Calculations on GeRu<sub>2</sub>Sc (Fm-3m, #225) with r²SCAN yield an average volume per atom of 14.6 Å³ per atom.

With r²SCAN, we obtain for antiperovskite AlCLu<sub>3</sub> an average volume per atom of 21.0 Å³ per atom.

Calculations on N<sub>2</sub>ReZr (Pnma, #62) with PBEsol yield an average volume per atom of 10.7 Å³ per atom.

With r²SCAN, we obtain for AlSi (Pmma, #51) an average volume per atom of 18.1 Å³ per atom.

With r²SCAN, we obtain for Ba<sub>3</sub>La<sub>2</sub>Sb<sub>4</sub> (P2<sub>1</sub>/c, #14) an average volume per atom of 38.4 Å³ per atom.

Calculations on Cu2Nb2B (C2/c, no. 15) with r²SCAN yield an average volume per atom of 13.0 Å³ per atom.

With r²SCAN+U+rVV10, we obtain for MnBr2 (R3m) an average volume per atom of 27.7 Å³ per atom.

Calculations on AlFe<sub>5</sub> (Cmmm, #65) with r²SCAN yield an average volume per atom of 12.0 Å³ per atom.

With r²SCAN, we obtain for Mg<sub>2</sub>O<sub>3</sub>Zr (I-4m2, #119) an average volume per atom of 10.8 Å³ per atom.

With r²SCAN, we obtain for V3C2 (C2/m) (no spin) an average volume per atom of 10.2 Å³ per atom.

Calculations on CaSn(CO3)2 (P-1) with r²SCAN yield an average volume per atom of 13.2 Å³ per atom.

Calculations on Cu<sub>2</sub>O<sub>5</sub>Sn<sub>2</sub> (P1, #1) with r²SCAN+rVV10 yield an average volume per atom of 11.9 Å³ per atom.

With r²SCAN+rVV10, we obtain for Ir<sub>2</sub>Ni<sub>2</sub>S<sub>5</sub> (Pbcn, #60) an average volume per atom of 14.8 Å³ per atom.

With r²SCAN+U, we obtain for BaCo<sub>4</sub>F<sub>12</sub> (C2/m, #12) an average volume per atom of 14.7 Å³ per atom.

With r²SCAN+U, we obtain for Cr2ZrO4 (I41/a) an average volume per atom of 10.7 Å³ per atom.

Calculations on NPTi<sub>2</sub> (P6<sub>3</sub>/mmc, #194) with r²SCAN+rVV10 yield an average volume per atom of 12.1 Å³ per atom.

With r²SCAN, we obtain for C<sub>2</sub>GeHf<sub>3</sub> (R-3m, #166) an average volume per atom of 14.7 Å³ per atom.

Calculations on Cr<sub>6</sub>S<sub>7</sub>Se<sub>2</sub> (Cc, #9) with r²SCAN+rVV10 yield an average volume per atom of 17.6 Å³ per atom.

Calculations on As<sub>4</sub>Fe<sub>3</sub>Zn<sub>3</sub> (Pmm2, #25) with r²SCAN+rVV10 yield an average volume per atom of 16.9 Å³ per atom.

Calculations on SiTi<sub>5</sub> (R32, #155) with r²SCAN yield an average volume per atom of 16.2 Å³ per atom.

Calculations on IrO<sub>6</sub>RuTe (P2<sub>1</sub>/c, #14) with r²SCAN+rVV10 yield an average volume per atom of 11.8 Å³ per atom.

Calculations on As<sub>5</sub>MoTi<sub>2</sub> (C2/m, #12) with r²SCAN+rVV10 yield an average volume per atom of 16.9 Å³ per atom.

Calculations on YRu3P4 (P-1) with r²SCAN+rVV10 yield an average volume per atom of 15.4 Å³ per atom.

Calculations on Ga<sub>2</sub>Ge (Pmma, #51) with r²SCAN yield an average volume per atom of 20.0 Å³ per atom.